First-principles data

r2SCAN run on Ca2Pd3Ga4 (Fmmm) finished: mean Bader basin volume (Ca) = 13.9 Å³, mean Bader basin volume (Pd) = 20.2 Å³, mean Bader basin volume (Ga) = 20.5 Å³
r2SCAN run on BaTi2F11 (Ima2, orthorhombic) finished: electron density of states mass = 21 m_e, effective density of conduction states at 300 K = 2.4e+21 per cm³, distance to the next conduction band of its spin = 0.00 eV, distance to the conduction bottom of the other spin = 3.40 eV, hole mass = 10 m_e, hole density of states mass = 8.9 m_e
r2SCAN+U run on CsNpBr4 (Cmcm, orthorhombic) finished: nearest neighbours (Np–Br) = 2.82 Å, nearest neighbours (Cs–Br) = 3.66 Å
r2SCAN+rVV10 run on MgRhF6 (C2/m) finished: mean spins with what they induce (Rh) = 1 μB
r2SCAN shifted to the HSE06 gap run on Cs2Ti6O13 (C2/m, monoclinic) finished: refractive index at 589 nm (along b) = 2.17, refractive index at 589 nm (perpendicular to the bc plane) = 2.17, refractive index at 589 nm (along c) = 2.26
r2SCAN shifted to the HSE06 gap run on NaTlMgF6 (P42nm) finished: onset of direct absorption at 1 per μm = 5.85 eV, theoretical onset above band gap = 0.38 eV, onset of direct absorption at 10 per μm = 6.19 eV, direct absorption at 589 nm = 0.00 per μm, efficiency of an ideal solar cell 0.5 μm thick by direct absorption = 0.0 %
r2SCAN run on TaNb2Pd (P4mm) finished: states at the Fermi level = 1.00 per eV per atom
r2SCAN+rVV10 shifted to the HSE06 gap run on Tl2SeI2Br4 (I4/m, tetragonal) finished: refractive index at long wavelengths = 2.73, electronic permittivity = 7.43, refractive index at 589 nm = 3.27, birefringence at long wavelengths = 0.275, birefringence at 589 nm = 0.741, onset of direct absorption at 1 per μm = 2.29 eV
r2SCAN run on Ca2MgRh4Ge3 (P-4m2, tetragonal) finished: permittivity at 633 nm (ε1) = -3.8, permittivity at 633 nm (ε2) = 19
r2SCAN+U run on BiMnCr2O8 (Cmmm) finished: magnetisation = 0.18 T, spin polarisation at Fermi level = 100 %
r2SCAN run on Ba2CuIO6 (I4/mmm, tetragonal) finished: field gradient Vzz (Ba) = 0.08 ×10²¹ V/m², field gradient's asymmetry (Ba) = 0.00, quadrupole coupling size (Ba) = 0.438 MHz, highest NQR line (Ba) = 0.219 MHz, field gradient Vzz (Cu) = 1.41 ×10²¹ V/m², field gradient's asymmetry (Cu) = 0.00
HSE06 run on Ag2Hf3OF12 (R-3m, rhombohedral) finished: theoretical band gap = 5.11 eV